Computed values

Within PBEsol, Al5NAs4 in R3m, No. 160 is found to have a lowest optical phonon at the zone centre (negative if imaginary) of 47.27 cm⁻¹.
Within r2SCAN, V2CN in P4/mmm, No. 123 (-2.4% (110) biaxial strain, out-of-plane dimension fixed) is found to have a lowest optical phonon at the zone centre (negative if imaginary) of 184.7 cm⁻¹.
MnPt2Ni9 in P4/mmm, No. 123 was studied in MACE-MPA-0 (machine-learned potential), where its lowest optical phonon at the zone centre (negative if imaginary) equals 80.86 cm⁻¹.
B20 cobalt monogermanide in P2_13, No. 198 (pressurized to 10 GPa) was studied in LDA, where its lowest optical phonon at the zone centre (negative if imaginary) equals 153.6 cm⁻¹.
Within PET-OMAD-S (machine-learned potential), GaTlPAs in R3m, No. 160 is found to have a lowest optical phonon at the zone centre (negative if imaginary) of 41.45 cm⁻¹.
InLiAsCl in P-6m2, No. 187 was studied in PET-MAD-S 1.6 (machine-learned potential), where its lowest optical phonon at the zone centre (negative if imaginary) equals -126.4 cm⁻¹.
Within PBE+D3(BJ), cubic indium nitride (-3% (001) biaxial strain, out-of-plane dimension fixed) is found to have a lowest optical phonon at the zone centre (negative if imaginary) of 489.2 cm⁻¹.
CrTiC2 in R-3m, No. 166 (-3.6% uniaxial deformation along [0001]) was studied in PBE, where its lowest optical phonon at the zone centre (negative if imaginary) equals 182.4 cm⁻¹.
Within PBE, Cs2O (cesium oxide) in R-3m, No. 166 (under biaxial strain of -3% in the (0001) plane) is found to have a lowest optical phonon at the zone centre (negative if imaginary) of 47.80 cm⁻¹.
ordered Ga0.5Al0.5BN2 in Amm2, No. 38 (uniaxial ε_[100] = +2%, ε⊥ = 0) was studied in PBEsol, where its lowest optical phonon at the zone centre (negative if imaginary) equals 197.1 cm⁻¹, its mean electronic relative permittivity equals 5.191 and its long-wavelength refractive index (mean over directions) equals 2.278.
Within PBEsol, AuAgZn2 in Fm-3m (+0.8% biaxial strain in the (001) plane) is found to have a lowest optical phonon at the zone centre (negative if imaginary) of 97.62 cm⁻¹.
AlZn2Cu3 in P4/mmm, No. 123 was studied in PET-OMat-S (machine-learned potential), where its lowest optical phonon at the zone centre (negative if imaginary) equals 103.7 cm⁻¹.
Within PET-OMAD-S (machine-learned potential), wurtzite zinc selenide (+2.4% (10-10) biaxial strain, out-of-plane dimension fixed) is found to have a lowest optical phonon at the zone centre (negative if imaginary) of 55.41 cm⁻¹.
Within PET-MAD-S 1.6+D3(BJ) (machine-learned potential), ordered Ga0.625Al0.375Te in P3m1, No. 156 is found to have a lowest optical phonon at the zone centre (negative if imaginary) of 12.18 cm⁻¹.
Within r2SCAN+D3(BJ), LaYAl2O6 in R32 (+3.6% uniaxial strain along [11-20]) (remark: doubtful: the cells may differ in a second way, such as a distortion that only some of them made, so their differences needn't come from the stated change) is found to have a lowest optical phonon at the zone centre (negative if imaginary) of -73.88 cm⁻¹ and a mean electronic relative permittivity of 4.149.
Within PBE+D3(BJ), SnHfS4 in P-3m1, No. 164 (+2.4% (0001) biaxial strain, out-of-plane dimension fixed) is found to have a lowest optical phonon at the zone centre (negative if imaginary) of 23.80 cm⁻¹ and a mean electronic relative permittivity of 7.945.
YCd3 in Fm-3m (at 3 GPa) was studied in r2SCAN, where its lowest optical phonon at the zone centre (negative if imaginary) equals 106.6 cm⁻¹.
TaAlMg2O6 in Fm-3m, No. 225 was studied in PBE, where its lowest optical phonon at the zone centre (negative if imaginary) equals -307.0 cm⁻¹.
Within PBE, LuKSTe in R3m, No. 160 is found to have a lowest optical phonon at the zone centre (negative if imaginary) of 84.93 cm⁻¹.
ordered Ba0.5Sr0.5TiO3 in Cm, No. 8 (under biaxial strain of -1% in the (001) plane) was studied in rigid-ion Morse (force field) (remark: doubtful), where its lowest optical phonon at the zone centre (negative if imaginary) equals 119.5 cm⁻¹.
AlMoWTi in F-43m, No. 216 was studied in PBE, where its lowest optical phonon at the zone centre (negative if imaginary) equals 125.6 cm⁻¹.
Within WC, CsLi3S2 in P-3m1 is found to have a lowest optical phonon at the zone centre (negative if imaginary) of -89.54 cm⁻¹.
Within MACE-MPA-0 (machine-learned potential), SrSi2 (strontium disilicide) in R-3m, No. 166 is found to have a lowest optical phonon at the zone centre (negative if imaginary) of 128.7 cm⁻¹.
Within PBE, a free-standing 2D crystal of VS2 (vanadium disulfide) (lattice fixed to that of WS2) is found to have a lowest optical phonon at the zone centre (negative if imaginary) of 198.9 cm⁻¹.
Sn2Mg2GeO8 in C2/m, No. 12 was studied in MACE-MPA-0 (machine-learned potential), where its lowest optical phonon at the zone centre (negative if imaginary) equals 116.5 cm⁻¹.
Within PET-MAD-S 1.6 (machine-learned potential), Ta4C3Si in P63/mmc is found to have a lowest optical phonon at the zone centre (negative if imaginary) of 44.83 cm⁻¹.
Within PBE+D3(BJ), NbSe2 (niobium diselenide) in R-3m, No. 166 (lattice fixed to that of NbS2) is found to have a lowest optical phonon at the zone centre (negative if imaginary) of 158.3 cm⁻¹.
Cs2NaPb3I9 in P-3m1 was studied in PBE, where its lowest optical phonon at the zone centre (negative if imaginary) equals -75.70 cm⁻¹.
Within PBE+D3(BJ), ordered InSe0.5S0.5 in P6_3mc, No. 186 (pressurized to 2 GPa) is found to have a lowest optical phonon at the zone centre (negative if imaginary) of 26.49 cm⁻¹.
Within LDA, SnSi2Ge3 in P3m1 (+1% uniaxial strain along [0001], other dimensions held) is found to have a lowest optical phonon at the zone centre (negative if imaginary) of 50.39 cm⁻¹.
A free-standing 2D crystal of ordered Sn0.5Ge0.5Se (uniaxially strained in-plane by +3.2%, normal to a shortest lattice vector) was studied in CHGNet 0.3.0 (machine-learned potential), where its lowest optical phonon at the zone centre (negative if imaginary) equals 26.64 cm⁻¹.
Within PBE, BaSb2 in Pa-3, No. 205 is found to have a lowest optical phonon at the zone centre (negative if imaginary) of -27.16 cm⁻¹.